DFT results

GeO6Si2 [C2]
functional: DFT-HSE06
calculated Eg^dir: 6.68 eV

BS2Tl [R-3c]
functional: DFT-HSE06
calculated Eg^dir: 2.70 eV